| compound | space group | system | method | result |
|---|---|---|---|---|
| Mn3Te | P-1, #2 | double counting: fixed, bands: r2scan, kelvin: 600 | r²SCAN+DMFT at 600 K with a fixed double counting | change in resistivity ρ on lowering the assumed scattering rate from Γ to Γ/10 1 %; paramagnetic PF (DMFT, 600 K) 0.1 μW/(cm K²); κ_e(600 K) from paramagnetic DMFT 4.9 W/(m·K) |
| ordered Mn2Ga0.5Al2.5 | C2/m, #12 | - | r²SCAN+DMFT at 600 K with a fixed double counting | change in resistivity ρ on lowering the assumed scattering rate from Γ to Γ/10 5 %; paramagnetic PF (DMFT, 600 K) 0.1 μW/(cm K²); κ_e(600 K) from paramagnetic DMFT 7.4 W/(m·K) |
| PtCo8 | I4/mmm, #139 | - | r²SCAN+DMFT at 600 K with a fixed double counting | change in resistivity ρ on lowering the assumed scattering rate from Γ to Γ/10 46 % |
| D019 PtCo3 | P63/mmc, #194 | double counting: fixed, bands: r2scan, kelvin: 600 | r²SCAN+DMFT at 600 K with a fixed double counting | change in resistivity ρ on lowering the assumed scattering rate from Γ to Γ/10 25 %; κ_e(600 K) from paramagnetic DMFT 32.5 W/(m·K) |